Calculated properties

When a free-standing (0001) film of 3 cation layers cut from wurtzite (P63mc) GaN (2×2 cell, with 3 × (OH⁻ added on the positive face and H⁺ added on the negative face) per 35 Å² cell) is calculated with r2SCAN+rVV10 (remark: not checked against measurements), the effective coordination number in cation layer 1 (counted from the polarization's positive face) is 4.5. We ran r2SCAN+rVV10 on a free-standing (001) slab of tetragonal (P42/nmc) HfO2 with 6 cation layers (H2O adsorbed on both surfaces at 2 per 25 Å² each, indexed to lattice parameters 3.6, 3.6 and 5.2 Å) (remark: not checked against measurements; the film left that phase as it relaxed, and what it became depends on the search) and found that its effective coordination number in cation layer 1 (counted from the surface, mean of both faces) is 6.6, its effective coordination number in cation layer 2 (counted from the surface, mean of both faces) is 6.6 and its effective coordination number in cation layer 3 (counted from the surface, mean of both faces) is 6.6.